Computed values

| crystal | symmetry | system | method | result |
|---|---|---|---|---|
| elemental ruthenium (Ru) | P63/mmc | H_i–H_i defect pair, 96-site cell, d(H–H) = 3.47 Å, 1 host neighbor in common, CN(H–Ru) = 6 for each | DFT (r2SCAN) | excess relaxation volume of the pair over the two separated defects combined -0.1 Å³; maximum host-atom displacement 0.04 Å; Bader charge on H -0.20 e; closest H-Ru contact 1.92 Å |
| metallic silver (Ag) | Fm-3m | Cu-In complex formed by replacing two Ag atoms with one Cu and one In, separated by 4.13 Å, their lattice sites by 4.11 Å, 4 host atoms adjacent to both, 108-site supercell | DFT (r2SCAN) | excess relaxation volume of the pair over the two separated defects combined 0.7 Å³; maximum host-atom displacement 0.06 Å; Bader charge on Cu 0.10 e; closest Cu-Ag contact 2.84 Å; Cu off-site displacement 0.03 Å; Bader charge on In 0.47 e |
| iridium (Ir) | Fm-3m | interstitial carbon paired with off-centre substitutional oxygen on the iridium site, supercell: 108 sites, separation: 1.25 Å, shared host neighbors: 3, Ir neighbors: 3 for C, 12 for O | DFT (r2SCAN) | excess relaxation volume of the pair over the two separated defects combined -4.4 Å³; maximum host-atom displacement 0.06 Å; Bader charge on C 0.54 e; closest C-Ir contact 2.00 Å; Bader charge on O -1.16 e; closest O-Ir contact 2.57 Å |
| aluminium (Al) | Fm-3m | pair of substitutional manganese atoms on the Al sublattice, 108-site supercell, pair separation 4.87 Å, ideal site separation 4.88 Å, 2 common host neighbors, antiparallel spins | DFT (r2SCAN) | excess relaxation volume of the pair over the two separated defects combined 0.6 Å³; maximum host-atom displacement 0.05 Å; Bader charge on Mn -0.36 e; closest Mn-Al contact 2.77 Å; Mn off-site displacement 0.01 Å |